Computed values

crystal & symmetry & method & net magnetic moment μ [μB/atom] \\
\hline
Mn-Fe-Zn compound MnFeZn$_6$ & P4/mmm & r2SCAN meta-GGA & 0.70 \\
Tl$_2$MnPa$_2$S$_6$ (thallium manganese protactinium sulfide) & C2/m & r2SCAN+rVV10 & 0.27 \\
Zr-Ti-Nb compound Zr$_6$TiNb & I4/mmm & r2SCAN meta-GGA & 0.00 \\
Rh-Pt compound Rh$_2$Pt$_3$ & I4/mmm & r2SCAN meta-GGA & 0.00 \\
Sc-Zr-Al compound Sc$_5$ZrAl$_4$ & P4/mmm & r2SCAN meta-GGA & 0.00 \\
M-europium orthotantalate & - & r2SCAN meta-GGA & 1.00 \\
RhRb$_2$Br$_2$F$_4$ & I4/mmm & r2SCAN meta-GGA & 0.11 \\
Zr$_3$CoAl$_3$Si$_2$ (zirconium cobalt aluminum silicide) & P$\bar{6}$2m & r2SCAN meta-GGA & 0.16 \\
K$_2$FeSnCl$_6$ (potassium iron tin chloride) & P$\bar{1}$ & r2SCAN+U+rVV10 & 0.00 \\
EuPuF6 & R-3m & r2SCAN+U & 1.38 \\
CsRbReS4 & P21/m & r2SCAN+rVV10 & 0.14 \\
Cr$_3$Ti$_3$Nb$_2$O$_{16}$ (chromium titanium niobium oxide) & P1 & r2SCAN+U & 0.33 \\
ZrFe & Pm-3m & r2SCAN meta-GGA & 0.00 \\
Cu$_2$YSb$_2$O$_4$S$_2$ & I4/mmm & r2SCAN+rVV10 & 0.00 \\
Ni$_9$Pt$_2$Sb (nickel platinum antimonide) & P4/mmm & r2SCAN meta-GGA & 0.48 \\
K$_5$PuO$_6$ (potassium plutonium oxide) & C2/m & r2SCAN meta-GGA & 0.08 \\
Ce-Am-In compound CeAmIn$_6$ & P4/mmm & r2SCAN meta-GGA & 0.00 \\
C6H20FeN14O8 & P-1 & r2SCAN+rVV10 & 0.08 \\
LaYNb & P4/nmm & r2SCAN meta-GGA & 0.13 \\
C$_{12}$H$_{20}$CuN$_{12}$Na$_2$O$_{18}$ & P$\bar{1}$ & r2SCAN+rVV10 & 0.02 \\
Rb2MnSiSe4 & Fddd & r2SCAN+rVV10 & 0.00 \\
MnMgGeO$_4$ & Imma & r2SCAN+U & 0.00 \\
V$_6$P$_7$O$_{24}$ & P2$_1$/m & r2SCAN+U & 0.00 \\
Ba-Zn compound Ba$_3$Zn & Pnma & r2SCAN meta-GGA & 0.07 \\
MnAu5 & P-62m & r2SCAN meta-GGA & 0.00 \\
BiCu$_2$F$_8$ (bismuth copper fluoride) & I422 & r2SCAN meta-GGA & 0.09 \\
Mo-Cr compound Mo$_3$Cr$_5$ & Cmmm & r2SCAN meta-GGA & 0.05 \\
Ga2PuBr5 & Fmmm & r2SCAN+rVV10 & 0.00 \\
Rb$_3$Y$_3$NpO$_8$ (rubidium yttrium neptunium oxide) & R$\bar{3}$m & r2SCAN+U & 0.20 \\
Cs$_5$UO$_6$ (cesium uranium oxide) & C2/m & r2SCAN meta-GGA & 0.08 \\
Ba2SrNp3N8 & R3m & r2SCAN meta-GGA & 0.07 \\
Fe-Co-Ir-Ga compound FeCoIrGa & F$\bar{4}$3m & r2SCAN meta-GGA & 1.25 \\